Calculated properties

When C<sub>2</sub>H<sub>4</sub> adsorbed on germanium (100)-(2×1) terminated with one H per dimer atom (non-dissociative adsorption, θ = 0.78 nm⁻²) is calculated with RPBE-D3//r2SCAN+rVV10 (remark: not checked against measurements; at best metastable, as a reacted form is lower in r2SCAN+rVV10), the adsorption energy (negative if bound) is -0.18 eV.
When Si2H6 adsorbed on Ru/Si-terminated CsCl-type RuSi(110) precovered with 2.1 tmm per nm² (0.97 nm² cell, tmm: trimethylenemethane) is calculated with r2SCAN+rVV10//rev-vdW-DF2 (remark: the same calculation in rev-vdW-DF2 missed its lab check on clean surfaces; an adsorbate has partly split; it may split as it lands), the adsorption energy (negative if bound) is -2.91 eV and the change in adsorption energy from the clean surface (positive if weaker) is 0.23 eV.